Computed values

Formula & Space group & System & Method & Remark & Result \\
\hline
(061)-oriented orthorhombic YCuSi2 surface & Cmcm & - & r2SCAN+rVV10 & - & surface energy per unit area 1.3 J/m² \\
cubic Au4Cd3Zn & Im-3m & - & r2SCAN meta-GGA & - & ρ_calc 13.66 g/cm³; formation energy with respect to competing phases 37 meV per atom; cohesion energy 2.48 eV atom⁻¹; electronic density of states at the Fermi level N(E_F) 0.23 per eV per atom \\
tetragonal NaLa6Pb & P4/mmm & - & DFT (PBEsol) & - & shear modulus of elasticity 12 GPa; E-modulus 33 GPa \\
FeCo4Ga & C2/m & - & r2SCAN, quasi-harmonic to first order & - & r2SCAN-calculated average linear thermal expansivity at T = 300 K 9.7 ppm/K; mean α_L (r²SCAN, 300–1000 K) 10.4 ppm/K; Grüneisen γ (300 K, r²SCAN) 1.53; α_V B_T (300 K, r²SCAN) 5.13 MPa/K \\
InZr4N3 & P63/mmc & - & phonons alone in r2SCAN, at 300 K & - & r2SCAN electron mean free path at 300 K, including any spin-orbit correction 5.5 nm; resistivity due to electron-phonon scattering at 300 K 61.71 μΩ·cm \\
cubic Mg3WON3 & Pm-3m & - & r2SCAN meta-GGA & - & average volume per atom 9 Å³/atom \\
HgAl2GeAs4 & I-42m & - & r2SCAN meta-GGA & - & average volume per atom 24 Å³/atom \\
rhombohedral KTaO2 & R3m & - & HSE06 hybrid DFT & or more & minimum vertical separation between the two highest valence bands near the VBM (HSE06) 3.00 eV \\
Sc2TcAg & P4/mmm & spin-orbit: if heavy & phonons alone in r2SCAN, at 300 K & - & phonon-limited electrical resistivity at 300 K (r2SCAN, including any spin-orbit correction) 16.47 μΩ·cm; r2SCAN electron mean free path at 300 K, including any spin-orbit correction 10.0 nm \\
orthorhombic MnCoSi3 & Pbcn & - & r2SCAN meta-GGA & - & ρ_calc 5.54 g/cm³; formation energy with respect to competing phases 108 meV per atom; cohesion energy 4.66 eV atom⁻¹ \\
hexagonal Si2BO4N & P63/m & - & r2SCAN+rVV10 & - & total magnetic moment per atom 0.0 μB/atom \\
cubic Pt3Ga3Si4 & Im-3m & - & r2SCAN meta-GGA & - & bulk modulus K 153 GPa \\